First-principles data

Crystal, Symmetry, System, Method, Seebeck coefficient at 600 K (doping 1e+18 per cm³) [μV/K], Seebeck coefficient at 600 K (doping 1e+19 per cm³) [μV/K], Seebeck coefficient at 600 K (doping 1e+20 per cm³) [μV/K], Seebeck coefficient at 600 K (doping 1e+21 per cm³) [μV/K]
BaTi2O5, "C2/m, #12", conduction-band electrons, r²SCAN with spin–orbit coupling, -597, -399, -210, -70